DFT results

Bi4La8AsTe3 (space group R-3m)
functional: r2SCAN+rVV10
450 nm reflectance: 36 %
550 nm reflectance: 34 %
633 nm reflectance: 33 %
650 nm reflectance: 32 %

Ba4Pd3Ga (space group Pmm2)
functional: DFT (r2SCAN)
450 nm reflectance: 42 %
550 nm reflectance: 43 %
633 nm reflectance: 46 %
650 nm reflectance: 47 %

InSc3S (space group Pm-3m)
functional: DFT (r2SCAN)
450 nm reflectance: 49 %
550 nm reflectance: 56 %
633 nm reflectance: 58 %
650 nm reflectance: 59 %

Rh3FeMg2 (space group P4/mmm)
functional: DFT (r2SCAN)
450 nm reflectance: 57 %
550 nm reflectance: 56 %
633 nm reflectance: 57 %
650 nm reflectance: 58 %